| formula | symmetry | theory | result |
|---|---|---|---|
| CaCd2ZnTe4 | R3m, no. 160 | DFT (r2SCAN) | m_e* 0.14 mₑ |
| SrPbSO6 | P312, no. 149 | r2SCAN+rVV10 | cell volume per atom 13.3 Å3/atom |
| Pt5PdSi3 | Amm2, no. 38 | hybrid DFT (HSE06) | average DOS within approximately ±0.2 eV of the Fermi level 0.166 states/eV per atom |
| Mg4S2SeTe | Cm, no. 8 | MGGAC | m_e* 0.33 mₑ |